amorphous SiO2 with 4.1 Si-CH3 per nm², reaction HfCl4 → HfCl3* + Cl* (opening one of the surface's Si-O bonds), 1.45 nm² cell, gas at 10 Pa by transition-state theory on r2SCAN+rVV10 (remark: this method missed its lab check on sticking probabilities; an unconfirmed saddle; may include the release of crowding strain; one patch of a glass that a learned potential made; the slab may have a lower form; with estimated vibrations) → Arrhenius activation energy of the reaction from the adsorbed state (250 °C) 1.96 eV, log10 of the prefactor of the reaction from the adsorbed state in s⁻¹ (250 °C) 13.2, log10 of the rate constant of the reaction from the adsorbed state in s⁻¹ (250 °C) -5.8, log10 of the reverse rate constant in s⁻¹ (250 °C) -9.6, log10 of the reaction probability per collision (250 °C) -14.5